Calculated properties

At the HISS level, interstitial C near the interface of SiO2 on the polar faces of 4H-SiC (6.8 Å into the 4H-SiC from interface 1, the Si face, (0001), of 4H-SiC against SiO2, bonded to 1 C + 2 Si at charge +2, bonded to 1 C + 3 Si at charge -2) (remark: one site in one model; a lower state of another sort isn't counted; the same calculation in HSE06 missed its lab check) shows an effective Hubbard correlation energy U of the defect at charge +1 of 0.76 eV.
At the DD-PBE0 level, nitrogen incorporated in place of oxygen in an amorphous Ga-Zn-O network (Ga-to-Zn ratio of 2 to 1) (O site originally coordinated by two Ga at 1.81 and 1.88 Å and one Zn at 1.99 Å) (remark: a learned potential made the glass; not checked against measurements, and a related check on crystals missed; a single hole may be bound too weakly; one site in one model) shows a U_eff of 0.85 eV.